{"formula": "Cu₂O(100) (native Cu oxide model, 5.6 bridging OH/nm²) vs. a-SiO₂ (4.1 OH/nm²)", "case": "initial uptake of MoCl5 after the inhibitor butylphosphonic acid (100 Pa; a full layer wherever it stays), gas-phase precursor at a pressure of 10 Pa", "xc": "transition-state theory on r2SCAN+rVV10 (no better than guessing on published processes)", "remark": "this method missed its lab check on sticking probabilities; first steps on ideal surfaces, not a film's selectivity; one patch of a glass that a learned potential made; the slab has a lower form; this approach missed its lab check on selectivity; uptake on SiO2 is rough; uptake on oxidised Cu may be too low", "base-10 logarithm of the oxidized-Cu-to-SiO₂ uptake rate ratio at 250 °C": -36.2, "base-10 logarithm of the oxidized-Cu-to-SiO₂ uptake rate ratio at 400 °C": -27.9, "base-10 logarithm of the oxidized-Cu-to-SiO₂ uptake rate ratio at 550 °C": -22.7}